| crystal | case | theory | remark | quadrupole coupling C_Q of ¹⁷O [MHz] |
|---|---|---|---|---|
| amorphous phase of InGaZnO4 (3 K/ps quench) | O atom (bonded to 3 Ga; 3.20 Å from the defect) at an O vacancy (charge +2; the missing O was bonded to 2 In, 1 Ga and 1 Zn; nearest metals In at 2.4 Å, In at 2.5 Å, Zn at 2.5 Å, Ga at 2.9 Å and Ga at 3.4 Å) | HSE06 on r2SCAN geometries | such values missed their lab check; a learned potential made the glass | 6.29 |